First-principles data

When Cs1 Fe1 Mo2 O8 (#164) is calculated with r2SCAN (remark: doubtful), the hole mass (harmonic mean over directions) is 2.515 m_e.
When ordered KTa$_{0.5}$Nb$_{0.5}$O$_{3}$ (Fm-3m) is calculated with r2SCAN, the lattice constant a is 7.987 Å, the density is 5.842 g/cm³ and the mean distance to the nearest neighbour is 2.161 Å.
We ran vdW-DF-C09 on RhCo2Ni (Pmm2) and found that its energy of formation is 0.04 eV per atom.
We ran r2SCAN on ordered Ba$_{0.5}$Ca$_{0.5}$SnO$_{3}$ (P4/mmm) and found that its calculated band gap is 2.04 eV.
We ran PBE on wurtzite ZnO (P6$_{3}$mc) (+5.4% shear strain between [0001] and [11-20]) and found that its energy relative to the unstrained cell is 4.165 meV/atom and its shear stress is 1.984 GPa.
We ran PBE on Y2InGaSe6 (P-6m2) (at 16 GPa) (remark: doubtful) and found that its density of states within about 0.2 eV of the Fermi level is 0.023 states/eV per atom.
When a sheet of HgGeTe2 (-1.2% biaxial strain in its plane) is calculated with PBEsol, the mean distance to the nearest neighbour is 2.691 Å, the height between the outermost atoms is 5.061 Å, the shortest distance from Ge to its first shell of neighbours is 2.621 Å and the longest distance from Ge to its first shell of neighbours is 2.804 Å.
We ran LDA on TaNb3P4 (C2) (-1.5% uniaxial strain along [100]) and found that its calculated band gap is 0.00 eV.
When Sr$_{2}$BiNbO$_{6}$ (P4/mmm) is calculated with MACE-MPA-0 (machine-learned potential), the energy of formation is -2.41 eV per atom.
Experiment gives PbTiO3 (tetragonal perovskite, P4mm) a density of 7.97 g/cm³. We ran PBE on PbTiO$_{3}$ (Amm2) and found that its lattice constant a is 3.913 Å, its lattice constant b is 5.694 Å, its lattice constant c is 5.852 Å, its density is 7.719 g/cm³, its mean distance to the nearest neighbour is 1.986 Å and its shortest distance from Pb to its first shell of neighbours is 2.435 Å.
We ran PBEsol on Fe$_{6}$PtAg (P4/mmm) and found that its density of states within about 0.2 eV of the Fermi level is 1.044 states/eV per atom, its spin polarisation near the Fermi level is -59.73 % and its largest spin moment on one atom is 2.657 μB.
We ran rigid-ion Morse (force field) on MgMnO$_{2}$ (P3m1) (remark: not the ground state) and found that its lowest optical phonon at the zone centre (negative if imaginary) is 130.6 cm⁻¹.